DFT results

1. bare Co(0001) surface, surface Co atom (bonded to 9 Co, and to C and O of the adsorbate; level with the adsorbate-free surface's top heavy atom; one of 2 alike) beside intact adsorbed CoCp(CO)2, adsorbed at an areal density of 1.19/nm²: PBEsol ΔSCF on r2SCAN+rVV10 geometries (remark: its lab check passed, but had no case like this; about the mean of a spin-split line) core-level Co 2p3/2 binding-energy shift (relative to the substrate's own line) -0.09 eV